DFT results

Crystal; Space group; System; Method; Remark; Surface formation energy [J/m²]
sulvanite Cu3NbTe4; P-43m; (311) surface; r2SCAN; may be polar; 0.54
BaLaCuS3(100) slab; Pnma; -; r2SCAN; -; 0.57